Q: What does CCSD(T)//ωB97X-D3(BJ) give for the gas-phase dissociative ionization e⁻ + YMeCl2 → YCl2 + CH3⁺ + 2 e⁻ (remark: not checked against measurements)?
A: The thermodynamic threshold (T = 0 K) is 12.70 eV.

Q: What does r2SCAN give for Al at the Σ9 (221)[1-10] symmetric tilt grain boundary in fcc Rh (1.15 solute atoms per nm²) (remark: this method missed its lab check)?
A: The minimum segregation energy over all sites, relative to the most stable bulk Rh site (negative if bound) is -0.09 eV.

Q: What does r2SCAN+rVV10 give for a cluster of 3 Mo atoms on the bare RuO2(110) surface (lowest form found, unreacted with the surface) (remark: this method missed its lab check; a much lower form may have been missed; rests on an intact structure that is metastable against reacting with the surface; the slab's magnetism may be an artefact)?
A: The single-atom removal energy, referenced to an isolated adatom on the surface is 1.15 eV.

Task: estimate the transition-state theory on HSE06-D3(BJ)//r2SCAN+rVV10 result for the reaction O-H* + MoCl5 → O-MoCl4* + HCl on amorphous HfO2 surface bearing 6.7 OH groups per nm² (1.19 nm² cell, gas at 10 Pa) (remark: r2SCAN+rVV10 missed its lab check on sticking probabilities; includes a rearrangement of the surface; one patch of a glass that a learned potential made; the saddle may be that of another motion; with estimated vibrations).
Answer: Arrhenius activation energy referenced to the adsorbed state at 250 °C 0.68 eV and log10 of the forward rate constant from the adsorbed state (s⁻¹) at 250 °C 5.4

Task: estimate the r2SCAN result for a Ga atom (bonded to 4 O; to 5 O without the defect; 2.29 Å from the defect) at an O vacancy holding one H (charge +1; as H on metal; the missing O was bonded to 1 In, 1 Ga and 1 Zn; nearest metals In at 1.9 Å, Ga at 2.3 Å, Zn at 2.4 Å, In at 2.8 Å and In at 3.4 Å) in InGaZnO4 (amorphous) (remark: not checked against measurements; a learned potential made the glass; without the cell's charged background, about 0.2 eV higher per unit of positive charge; with the core hole its sign may differ).
Answer: ΔE_B(Ga 1s, initial state) with respect to the pristine-film Ga average 0.46 eV and defect-induced initial-state shift in the Ga 1s binding energy of the same atom 0.36 eV

Q: What does B2GP-PLYP-D3(BJ)//ωB97X-D3(BJ) give for the electron-induced dipolar dissociation of gaseous WCl3 into Cl⁻ and WCl2⁺ (remark: not checked against measurements)?
A: The thermodynamic threshold (T = 0 K) is 8.91 eV.

Q: What does RPBE give for a lone ruthenium atom on copper (100) carrying 25% of a monolayer of carbon (remark: not checked against measurements; the adatom is metastable, as it's lower once it enters or rearranges the surface; the added element's arrangement is assumed)?
A: The hopping diffusion barrier E_hop along the lowest-barrier direction is 0.366 eV.

Q: What does rev-vdW-DF2 give for Al/Ir-terminated IrAl(110) with one Ir atom 2.3 Å below the surface replaced by P (P relaxes off the site)?
A: The height of P relative to the top atomic plane of the clean surface is -1.50 Å, the off-site displacement of P is 0.99 Å, the distance between P and the closest Ir atom is 2.39 Å, the distance between P and the closest Al atom is 2.50 Å, the q_Bader(P) is -0.61 e and the maximum atomic displacement d_max in the host is 0.71 Å.

Task: estimate the scalar-relativistic ωB97M-V result for the argon–strontium neutral-atom pair in isolation (lowest electronic state found, head-on collision, by centre-of-mass energy) (remark: not checked against measurements).
Answer: classical turning point at 1000 eV 0.544 Å and classical turning point at 3000 eV 0.3702 Å

Task: estimate the PBEsol ΔSCF on r2SCAN+rVV10 geometries result for a C atom (in C2H5S; bonded to 3 H and C) of the adsorbed product of the step OH* + EtSH → SEt* + H2O on hydroxylated monoclinic ZrO2(-111), with 4.5 bridging OH per nm² (coverage 0.75 per nm²) (remark: its lab check passed, but had no case like this; the product may have lower forms).
Answer: C 1s BE (vs. E_vac of the adsorbate-free surface, one-point calibration to experiment) 289.20 eV

Task: estimate the rev-vdW-DF2//r2SCAN+rVV10 result for the reaction H2O(g) → O(surface) + H2(g) on initially clean Al(100) after adsorption of 3.1 O atoms per nm² (1.27 nm² cell) (remark: r2SCAN+rVV10 missed its lab check; a rebuilt layer, which a real surface needn't reach).
Answer: mean energy of reaction for building up this coverage from zero -2.16 eV

Q: What does r2SCAN ΔSCF give for an In atom (neighbours O at 2.15, 2.17, 2.27, 2.28 and 2.31 Å; H at 1.80 Å; nearest metal In at 3.04 Å; 1.8 Å from the defect) at interstitial H (charge -1; as H on metal; nearest metals In at 1.8 Å, Zn at 2.3 Å, In at 2.8 Å, Zn at 3.0 Å and Zn at 3.1 Å) in amorphous In-Ga-Zn oxide (In:Ga:Zn = 4:2:3) (remark: not checked against measurements; a learned potential made the glass; usually not the lowest form at this charge; without the cell's charged background, about 0.2 eV higher per unit of positive charge)?
A: The In 3d core-level shift (CLS) from the mean In binding energy in the pristine film is -0.11 eV.

Task: estimate the rev-vdW-DF2 result for the MoCl adsorbate on a Mo/Si-terminated (110) slab of tetragonal MoSi2 (remark: this method missed its lab check).
Answer: formation energy relative to Mo(s), HCl(g) and H2(g) -0.24 eV

Q: What does binary-encounter-Bethe (BEB) theory on Hartree-Fock orbitals with an ωB97M-V threshold give for gaseous Y(OH)3 (name: trihydroxoyttrium) (remark: not checked against measurements; Hartree-Fock's electronic state may differ from DFT's)?
A: The total electron-impact ionization cross section at 100 eV is 9.81 Å², the total electron-impact ionization cross section at 200 eV is 8.32 Å², the total electron-impact ionization cross section at 500 eV is 5.14 Å² and the total electron-impact ionization cross section at 1000 eV is 3.18 Å².

Task: estimate the RPBE//r2SCAN+rVV10 result for the etch reaction HfF4(s) + CH3OH(g) → HfF3(OCH3)(g) + HF(g) of bulk HfF4 (C2/c) (remark: only r2SCAN+rVV10 has a lab check's verdict).
Answer: ΔE_overall per atom removed 0.90 eV

Q: What does CCSD(T)//ωB97X-D3(BJ) give for the gas-phase dissociative ionization e⁻ + BCl2(OMe) → BCl2⁺ + OCH3 + 2 e⁻ (remark: not checked against measurements)?
A: The thermodynamic threshold (T = 0 K) is 13.21 eV.

Q: What does scalar-relativistic r2SCAN give for the beryllium–hafnium neutral-atom pair in isolation (lowest electronic state found)?
A: The E(next) − E(lowest) for the electron configurations found at R = 1.5 Å is 0.82 eV, the E(next) − E(lowest) for the electron configurations found at R = 1.6 Å is 0.51 eV, the E(next) − E(lowest) for the electron configurations found at R = 2 Å is 0.17 eV and the E(next) − E(lowest) for the electron configurations found at R = 2.2 Å is 0.16 eV.

Q: What does HSE06 give for the Al(i) defect in wurtzite aluminium nitride (P63mc, #186) (charge +2, spin 1/2, about C3v symmetry, nucleus: N with 4 Al at 1.88 to 1.90 Å, 4.72 Å from the atom with the most spin, mean of 3 alike) (remark: this charge is never the stable one)?
A: The ¹⁴N nuclear quadrupole coupling constant is 0.09 MHz, the atomic spin population (Voronoi partitioning) is 0.004 electrons, the s contribution to the site's PAW-sphere spin magnetisation is 0.001 electrons and the spin-up minus spin-down p occupation in the atom's PAW sphere is 0.001 electrons.

Q: What does HSE06 give for the Sr(Ga) defect in wurtzite gallium(III) nitride (with the pure elements as reservoirs) (remark: not checked against measurements)?
A: The formation energy (E_F = E_g/2) is 2.90 eV, the ground-state defect charge for E_F − E_V = E_g/2 is -1 e, the defect formation energy at the valence band maximum (q = +1) is 3.56 eV, the defect formation energy at the valence band maximum (q = 0) is 3.83 eV and the defect formation energy at the valence band maximum (q = -1) is 4.51 eV.

Task: estimate the RPBE-D3//r2SCAN+rVV10 result for SiH3Cl on hydroxylated α-Al2O3(0001) with 15.3 bridging OH per nm² (coverage 0.73 per nm², intact) (remark: not checked against measurements).
Answer: adsorption energy (negative if bound) -0.47 eV

Task: estimate the harmonic transition-state theory on RPBE//rev-vdW-DF2 result for the decomposition of surface-bound MoO2Br2 to surface-bound MoOBr2 and O on Mo(110) with 10.7 coadsorbed Si atoms per nm² (1.12 nm² cell) (remark: an adsorbed state may be short-lived; the barrier may be far too high, as the path may not begin at the reactant's lowest pose; only an estimate, as no saddle converged; may be too fast, as any rise to the separated fragments isn't counted).
Answer: log10 of the rate constant of the forward reaction in s⁻¹ at 200 °C 4.5, log10 of the rate constant of the forward reaction in s⁻¹ at 300 °C 5.8 and log10 of the rate constant of the forward reaction in s⁻¹ at 400 °C 6.8

Task: estimate the LAK on r2SCAN geometries result for the F-43m InAs host with beryllium incorporated at 3.12% of the indium lattice positions (5.6×10²⁰ cm⁻³) (periodic array of neutral dopants, at the undoped r2SCAN+rVV10 lattice, no spin-orbit coupling) (remark: the same calculation in HSE06 missed its lab check).
Answer: Burstein–Moss shift of the undoped host at the same hole concentration in the rigid-band approximation 0.353 eV, Drude effective mass for an equal density of holes in the rigid bands of the undoped host 0.490 m_0 and unscreened plasma energy of the undoped host in the rigid-band approximation at the same hole concentration 1.25 eV

Task: estimate the r2SCAN-D4//ωB97X-D3(BJ) result for the gas-phase dissociative ionization e⁻ + Sn(SiMe3)Cl3 → Sn(SiMe3)Cl2 + Cl⁺ + 2 e⁻ (remark: not checked against measurements).
Answer: thermodynamic threshold (T = 0 K) 16.69 eV

Q: What does HSE06 on HSE06+D3(BJ) geometries give for a Sn atom (bonded to 4 O at 2.13 to 2.23 Å and 1 Al at 2.96 Å; 1.9 Å into the SnO from the interface) in a stack of amorphous Al2O3 on SnO(001) (remark: one small model of the interface)?
A: The q_IAO(Sn) in the ground state is 1.02 e.